Formula; Space group; Method; Elastic constant C44 [GPa]; Poisson's ratio (Hill average); Longitudinal speed of sound in a polycrystal [km/s]; Transverse speed of sound in a polycrystal [km/s]; Elastic Debye temperature [K]
Zn2STe; P3m1; SevenNet-0 (machine-learned potential); 11.62; 0.377; 3.783; 1.681; 193.7
TaAlCSi; R3m; PET-OMat-S (machine-learned potential); 72.41; 0.280; 5.941; 3.287; 458.9